Fe (Fm-3m), (001) surface, 6.8 Å film by MEAM (force field) -> specific surface energy 2.35 J m-2; vs lab value: Fe (Im-3m): mean surface energy = 1.95 J/m²
InGa2N2As (P3m1), (11-20)-oriented surface, 7.1 Å film by optB88-vdW (remark: doubtful: it includes the strain energy of another functional's geometry) -> specific surface energy 0.71 J m-2
Au4Cu5Zn (C2/m), (010)-oriented surface, 5.8 Å film by GAM (remark: doubtful: it includes the strain energy of another functional's geometry) -> specific surface energy 0.99 J m-2
Hg2Zn3S5 (Imm2), (100) surface, 5.9 Å film by PBEsol -> specific surface energy 0.41 J m-2